Q: What does DFT-r2SCAN give for a Ge dangling bond (backed by three Si) near the interface of SiO2 on relaxed Si0.75Ge0.25(001) (0.6 Å into the Si0.75Ge0.25 from interface 2) (remark: one site in one model; the same calculation in HSE06 failed its lab check on Si and SiC)?
A: The (0/-1) charge transition level above the VBM of Si$_{0.75}$Ge$_{0.25}$ is 0.46 eV.

Task: estimate the DFT-r2SCAN result for an interstitial H atom close to the interface of HfO$_2$/SiO$_2$ with Si$_{0.75}$Ge$_{0.25}$(001) pseudomorphically strained to Si (0.5 Å into the Si0.75Ge0.25 from interface 4, the lower (001) face of Si0.75Ge0.25 against SiO2, bonded to 1 Si at charge +1, bonded to 1 Si at charge -1) (remark: one site in one model; a metastable level in HSE06; the same calculation in HSE06 missed its lab check).
Answer: (+1/0) charge transition level above the VBM of Si$_{0.75}$Ge$_{0.25}$ 0.38 eV and (0/-1) charge transition level above the VBM of Si$_{0.75}$Ge$_{0.25}$ 0.02 eV

Q: What does DFT-r2SCAN give for N on Si's site near the interface of pseudomorphic Si0.75Ge0.25 on Si(001) (3.7 Å into the Si from interface 1) (remark: one site in one model; one charge is only metastable; the same calculation in HSE06 missed its lab check)?
A: The (+1/0) charge transition level above the VBM of Si$_{0.75}$Ge$_{0.25}$ is -0.10 eV.